First-principles data

rev-vdW-DF2 run on reaction Al(N(CH3)2)(CH3)* → Al(N(CH3)2)* + CH3* on Al-terminated D023-ZrAl3(110) (remark: this method puts whole depositions too far uphill) finished: reaction energy with each species adsorbed separately = 0.66 eV
r²SCAN run on interstitially incorporated Ni in amorphous TiO2, in charge state +2, mean value across supercells (remark: not checked against measurements; a learned potential made the glass; a lower path may be missing; an electronic state is unsure) finished: Em for migration 10 Å away from the lowest-energy site = 2.22 eV
HSE06 run on rutile tin dioxide in #136, oxygen-site vacancy (V(O)), N↑ − N↓ equivalent to 0 μB at q = +2 and 1 μB at q = +1 (remark: such energies were too low in their lab check) finished: vertical photoionisation energy for electron release from charge state +1 = 1.35 eV, Eem for hole capture at q = +1 (vertical, if radiative) = 1.51 eV
r2SCAN+rVV10 run on HfO2 in the tetragonal P42/nmc structure with Mg replacing 6.25% of the cations, charge-balanced by vacancies on 3.12% of the O sites, -2% biaxial strain relative to the polar phase's (111) plane, lowest-energy orientation for this phase, one Hf30Mg2O62 SQS cell (remark: the tetragonal cell is distorted, and is tetragonal only on average) finished: unit-cell volume per cation site = 33.38 Å³, mean in-plane stress (tensile positive) = -0.5 GPa
HISS run on V_O + 2 F near the a-SiO2/a-InGaZnO4 interface, z = 0.3 Å into amorphous SiO2, with z = 0 at interface 1 (remark: one site in one model; involves a charge at which the stack's own anions bond to each other; the same calculation in HSE06 missed its lab check) finished: thermodynamic charge-state transition energy (+2/+1) measured from the valence band top of amorphous InGaZnO4 = 0.40 eV
r²SCAN run on magnesium oxide, nitrogen–boron complex (N(O)–B(Mg)), charge -2, atom: N with 1 B at 1.34 Å and 5 Mg at 2.07 to 2.18 Å, part of the defect finished: QTAIM atomic charge of N in the ground state = -2.39 e
r2SCAN on r2SCAN+rVV10 geometries run on adsorbate-free Ru(0001), surface Ru atom (bonded to H and 9 Ru, and to 2 C of the adsorbate; 0.1 Å above the adsorbate-free surface's top heavy atom) beside intact adsorbed Ru(acac)3, coverage 0.63 × 10¹⁴ cm⁻² (remark: partly dissociated, with a bond stretched by over 18%) finished: atoms-in-molecules (AIM) charge on Ru in the ground state = 0.01 e, net Bader charge of the core-ionized ruthenium atom, core-hole charge included = -0.26 e
binary-encounter-Bethe (BEB) theory on G0W0 levels//ωB97X-D3(BJ) run on gaseous TaF5(NCMe), name: (acetonitrile)pentafluorotantalum (remark: not checked against measurements) finished: maximum total electron ionization cross section σ_max = 15.7 Å², electron energy at the ionization cross section maximum = 104 eV
ωB97M-V//ωB97X-D3(BJ) run on reactant complex (RC) of MoOCl3 + HN(CH3)2 → MoO(N(CH3)2)Cl2 + HCl, a gas-phase protolysis, multiplicity: doublet (remark: not checked against measurements) finished: ΔH(298 K) relative to separated reactants = -152.9 kJ/mol
a collision-limit estimate on ωB97M-V//PBE0-D3(BJ) run on gas-phase reaction GaBr3(py) → GaBr3 + pyridine, py: pyridine (remark: not checked against measurements) finished: log10(k∞,max/s⁻¹) at 200 °C = 3.5, log10(k∞,max/s⁻¹) at 300 °C = 6.1, log10(k∞,max/s⁻¹) at 400 °C = 7.9
r²SCAN run on monoclinic HfO2 in P21/c, Ca on Hf's site next to Ta on Hf's site, in its lowest form at each charge (remark: not checked against measurements) finished: charge-state transition level (-/2-) referenced to the VBM = 4.29 eV, pressure dependence of the (-1/-2) level above EV, d(ET − EV)/dP = 21 meV/GPa, pressure coefficient of the energy separation from the (-1/-2) level up to the CBM = -15 meV/GPa
rev-vdW-DF2//r2SCAN+rVV10 run on hydroxylated wurtzite ZnO(0001), with 5.6 bridging OH per nm², reaction O-H* + SnCl4 → O-SnCl3* + HCl (first ligand exchange), simulation box cross-sectional area: 1.08 nm2 (remark: r2SCAN+rVV10 missed its lab check on barriers; other bonds change too; the polar slab has an unscreened field) finished: ΔE‡ from an intermediate = 1.37 eV, transition state energy ETS referenced to the non-interacting reactants = -1.69 eV, reverse barrier from an intermediate = 1.04 eV, largest energy rise from any state to any later state along the reaction coordinate, including product desorption = 1.94 eV
HSE06 run on silicon, tellurium–platinum complex (Te(Si)–Pt(Si)), charge +1, spin 1/2, about Cs symmetry, nucleus: Si with 4 Si at 2.34 to 2.36 Å, 5.92 Å from the atom with the most spin finished: atomic spin population (Voronoi partitioning) = 0.015 electrons, spin-up minus spin-down s occupation in the atom's PAW sphere = 0.001 electrons, spin-up minus spin-down p occupation in the atom's PAW sphere = 0.006 electrons
PBE0-D3(BJ)//ωB97X-D3(BJ) run on the gas-phase dissociative ionization e⁻ + NbCl5(PMe3) → NbCl5⁺ + PMe3 + 2 e⁻ (remark: not checked against measurements) finished: thermochemical onset at 0 K = 11.44 eV
optB88-vdW on rev-vdW-DF2 geometries run on uncoated RuAl(110) substrate, ordered monolayer of the thiol C2H6S (R-SH → RS* + ½ H2, R = ethyl) (remark: this kind of calculation missed its lab check; r2SCAN+rVV10's magnetism here may be an artefact) finished: grafting density σ with minimum energy per molecule (σ = 3.19, 3.99 or 5.32) = 3.99 molecules/nm²
PBEsol on rescaled r2SCAN geometries run on rhodium metal in #225, (111) cleavage with Au replacing Rh atoms at the fracture plane, 1 Au per 4 primitive in-plane unit cells (planar density 4.0 × 10¹⁴ cm⁻²), electrically neutral cell, fracture plane between layers initially 2.19 Å apart (remark: not checked against measurements; may be of another magnetic state) finished: relaxed work of separation W_sep (both surfaces combined) = 4.21 J/m2
PBEsol run on a (111) superlattice of rock-salt MgO and ZnO, 3 and 1 cation planes in turn, stress-free, space group R-3m, pseudocubic axes a ≤ b ≤ c, single domain at 0 K and fixed strain (remark: not checked against measurements; r2SCAN+rVV10 misses the rise in permittivity seen in real (Be,Mg)O films) finished: relative permittivity perpendicular to the layers, evaluated between ±1 MV/cm = 12.0, field-induced out-of-plane polarization at 1 MV/cm = 0.97 μC cm⁻², stored energy density ∫E dP from 0 to 1 MV/cm normal to the layers = 0.49 J/cm³
transition-state theory on rev-vdW-DF2 with r2SCAN+rVV10's prefactor run on single Al adatom on monolayer h-BN under 1.5% of biaxial tension (remark: the same calculation in r2SCAN+rVV10 missed its lab check on barriers; only a scale, as the barrier is under 3 kT) finished: rate constant k_hop(25 °C) per path, easiest direction = 4.8e+11 s⁻¹, rate constant k_hop(100 °C) per path, easiest direction = 6.8e+11 s⁻¹, rate constant k_hop(250 °C) per path, easiest direction = 1e+12 s⁻¹, rate constant k_hop(400 °C) per path, easiest direction = 1.3e+12 s⁻¹
harmonic transition-state theory on rev-vdW-DF2 run on the reaction SiI2OH* → SiIOH* + I* on Si-terminated hexagonal MoSi2(10-11) (remark: this method missed its lab check on barriers; the barrier may be too low, as DFT didn't follow the whole path) finished: log10 of the forward rate constant in s⁻¹ at 200 °C = 11.5, log10 of the forward rate constant in s⁻¹ at 300 °C = 11.7, log10 of the forward rate constant in s⁻¹ at 400 °C = 11.9
LDA on r2SCAN+rVV10 geometries run on parallel-plate capacitor of wurtzite-type Al0.67Sc0.33N(0001) with both Mo(110) plates grounded, 8 cation planes thick, ordered alloy with zigzag chains of the rarer cation, bcc Mo strained to fit the film, abrupt single-domain model, with Sc in place of all the outermost cations at its top interface (remark: not checked against measurements) finished: energy per unit area for upward polarization relative to downward = 0.28 J/m2
PBEsol run on polar o-HfO2 with 12.5% of the cations replaced by Ti, (111) film with εxx = εyy = -2% in the film plane, one Hf28Ti4O64 SQS supercell, homogeneous reversal via space group Pbcm, O atoms traversing the cation planes (remark: not checked against measurements) finished: ferroelectric switching barrier = 119.2 meV per formula unit, energy offset of the reversed-polarization state from the starting state, without dopant migration = -3.7 meV per formula unit, Ps = ΔP/2 along the c axis = 66.4 μC cm⁻²
r²SCAN run on amorphous ternary oxide containing gallium and zinc in a mole ratio of 1 to 2, Zn atom (bonded to 4 O; 3.43 Å from the defect) at interstitial H (charge -1; as H on metal; nearest metals Zn at 1.6 Å, Zn at 1.7 Å, Zn at 2.0 Å, Zn at 2.7 Å and Zn at 3.4 Å) (remark: such values missed their lab check; a learned potential made the glass; usually not the lowest form at this charge) finished: electric quadrupole interaction constant C_Q(⁶⁷Zn) = 20.7 MHz, EFG tensor asymmetry = 0.63
r2SCAN+rVV10 run on amorphous SiOC (9 at.% C, no H, modeled as Si42C10O64), reaction Si-O + HBr → Si-Br + H-O of one molecule with one Si-O bond, one representative site, d(Si–O) = 1.66 Å, ∠Si–O–Si = 129°, attacked Si bound to 3 O + 1 C, leaving O to 2 Si (remark: the glass is a bond-switching model; the attacked bond doesn't fully break) finished: zero-point energy correction to the reaction energy (relative to the free gas and the empty glass) = 0.16 eV
PBEsol run on gallium nitride in #186, ordered substitutional alloy with Mg occupying 1/8 of the Ga sites, wurtzite phase, neutral Ga7MgN8 cell with P3m1 symmetry, under uniaxial tensile stress in the [0001] direction (remark: not checked against measurements; earlier instabilities weren't tested) finished: ideal tensile strength σ_ideal at the first Cauchy stress maximum = 31.4 GPa, engineering strain at the peak of the tensile stress–strain curve = 14 %, Δσ_ideal/σ_ideal(pure host) = -6.4 %